crystal & space group & functional & result \\
\hline
Rb2AgFeF6 & No. 225 & r2SCAN+U & energy above hull 0.0 meV/atom; density 4.58 g/cm³ \\
Y3CrPd12 & No. 123 & DFT-r2SCAN & field gradient Vzz (Cr) -0.55 ×10²¹ V/m²; field gradient's asymmetry (Cr) 0.00; quadrupole coupling size (Cr) 2.01 MHz; highest NQR line (Cr) 1.01 MHz \\
NbCoRu2 & Amm2 & DFT-r2SCAN & mean Bader basin volume (Nb) 12.4 Å³; mean Bader basin volume (Co) 12.1 Å³; mean Bader basin volume (Ru) 15.6 Å³ \\
TlGdMo2O8 & P-3m1 & DFT-r2SCAN & formation energy -2.4 eV per atom \\
LaY3Ru & No. 2 & DFT-r2SCAN & mean Bader charge (La) 0.45 e; mean Bader charge (Y) 0.73 e; mean Bader charge (Ru) -2.56 e \\
ordered In0.5Ga0.5As & No. 122 & r2SCAN+rVV10 & elastic constant (C11) 101 GPa; elastic constant (C12) 50.4 GPa; elastic constant (C13) 50.5 GPa; elastic constant (C33) 97.9 GPa; elastic constant (C44) 48.2 GPa; elastic constant (C66) 48.1 GPa \\
LiBaPu2Br8 & P2/m & r2SCAN+rVV10 & net magnetic moment 0.9 μB per atom \\
Ba2InWO6 & I4/mmm & r2SCAN+U & energy above hull 22 meV/atom; density 7.82 g/cm³ \\